First-principles data

With r2SCAN+rVV10, we obtain for the reaction O-[C3H9Si]* + MoO2Cl2 → O-MoO2Cl* + [C3H9Si]Cl at a full inhibitor layer of (dimethylamino)trimethylsilane (bound by SiMe3(NMe2) + H* → SiC3H9* + C2H7N; 2.3 per nm²) on hydroxylated rutile SnO$_2$(110) with terminal and bridging OH at 4.7 and 4.7 per nm² respectively (cell footprint 1.29 nm²) (remark: an unconfirmed saddle; sensitive to the slab's thickness) a d$_{TS}$(Si–Cl), reacting atoms of 2.56 Å, a d$_{TS}$(Mo–O), reacting atoms of 2.05 Å, a d$_{TS}$(Si–O), reacting atoms of 2.07 Å and a d$_{TS}$(Mo–Cl), reacting atoms of 2.66 Å.

Calculations on the reaction O-[C3H9Si]* + MoCl5 → O-MoCl4* + [C3H9Si]Cl at a full inhibitor layer of (dimethylamino)trimethylsilane (bound by SiMe3(NMe2) + H* → SiC3H9* + C2H7N; 2.5 per nm²), less one molecule per cell, on (101) surface of α-cristobalite SiO$_2$ with 4.9 single Si-OH groups per nm² (cell footprint 1.63 nm²) with r2SCAN+rVV10 (remark: an unconfirmed saddle) yield a d$_{TS}$(Si–Cl), reacting atoms of 3.08 Å, a d$_{TS}$(Mo–O), reacting atoms of 2.08 Å, a d$_{TS}$(Si–O), reacting atoms of 2.32 Å and a d$_{TS}$(Mo–Cl), reacting atoms of 2.34 Å.

Calculations on the reaction O-[C2H6ClSi]* + HfCl4 → O-HfCl3* + [C2H6ClSi]Cl at a full inhibitor layer of dichlorodimethylsilane (bound by SiMe2Cl2 + H* → SiC2H6Cl* + HCl; 3.3 per nm²), less one molecule per cell, on amorphous HfO$_2$ with 6.7 OH/nm² (cell footprint 1.19 nm²) with r2SCAN+rVV10 (remark: an unconfirmed saddle; one patch of a glass that a learned potential made) yield a d$_{TS}$(Si–Cl), reacting atoms of 2.15 Å, a d$_{TS}$(Hf–O), reacting atoms of 1.96 Å, a d$_{TS}$(Si–O), reacting atoms of 2.21 Å and a d$_{TS}$(Hf–Cl), reacting atoms of 3.97 Å.

Calculations on the reaction O-[C3H9Si]* + HfCl4 → O-HfCl3* + [C3H9Si]Cl at a full inhibitor layer of (dimethylamino)trimethylsilane (bound by SiMe3(NMe2) + H* → SiC3H9* + C2H7N; 3.3 per nm²) on Si0.5Ge0.5(100), with OH on each dimer's Si and H on its Ge, on alternate sides of the row (1.22 nm² cell) with r2SCAN+rVV10 (remark: one random arrangement of the alloy) yield a d$_{TS}$(Si–Cl), reacting atoms of 2.56 Å, a d$_{TS}$(Hf–O), reacting atoms of 2.17 Å, a d$_{TS}$(Si–O), reacting atoms of 2.27 Å and a d$_{TS}$(Hf–Cl), reacting atoms of 2.48 Å.

Calculations on the reaction O-[C5H13O2Si]* + MoCl5 → O-MoCl4* + [C5H13O2Si]Cl* at a full inhibitor layer of trimethoxy(propyl)silane (bound by Si(nPr)(OMe)3 + H* → SiC5H13O2* + CH4O; 2.3 per nm²), less one molecule per cell, on hydroxylated monoclinic ZrO$_2$ ($\bar{1}$11) surface with a bridging OH density of 4.5 nm⁻² (cell footprint 1.33 nm²) with r2SCAN+rVV10 (remark: an unconfirmed saddle; other bonds change too) yield a d$_{TS}$(Si–Cl), reacting atoms of 3.00 Å, a d$_{TS}$(Mo–O), reacting atoms of 1.77 Å, a d$_{TS}$(Si–O), reacting atoms of 1.86 Å and a d$_{TS}$(Mo–Cl), reacting atoms of 2.66 Å.

With r2SCAN+rVV10, we obtain for the reaction O-[C5H10F3Si]* + MoCl5 → O-MoCl4* + [C5H10F3Si]Cl at a full inhibitor layer of (dimethylamino)dimethyl(3,3,3-trifluoropropyl)silane (bound by SiMe2(C2H4CF3)(NMe2) + H* → SiC5H10F3* + C2H7N; 1.8 per nm²) on amorphous Al$_2$O$_3$ with 7.2 OH/nm² (cell footprint 1.11 nm²) (remark: an unconfirmed saddle; one patch of a glass that a learned potential made; other bonds change too; the slab has a lower form) a d$_{TS}$(Si–Cl), reacting atoms of 4.77 Å, a d$_{TS}$(Mo–O), reacting atoms of 3.43 Å, a d$_{TS}$(Si–O), reacting atoms of 1.66 Å and a d$_{TS}$(Mo–Cl), reacting atoms of 2.30 Å.

With r2SCAN+rVV10, we obtain for the reaction O-[C5H13O2Si]* + MoCl5 → O-MoCl4* + [C5H13O2Si]Cl at a full inhibitor layer of trimethoxy(propyl)silane (bound by Si(nPr)(OMe)3 + H* → SiC5H13O2* + CH4O; 2.0 per nm²), less one molecule per cell, on OH-terminated a-WO$_3$ (4.1 OH/nm²) as a model for tungsten native oxide (cell footprint 1.46 nm²) (remark: an unconfirmed saddle; one patch of a glass that a learned potential made) a d$_{TS}$(Si–Cl), reacting atoms of 2.30 Å, a d$_{TS}$(Mo–O), reacting atoms of 4.43 Å, a d$_{TS}$(Si–O), reacting atoms of 2.22 Å and a d$_{TS}$(Mo–Cl), reacting atoms of 2.54 Å.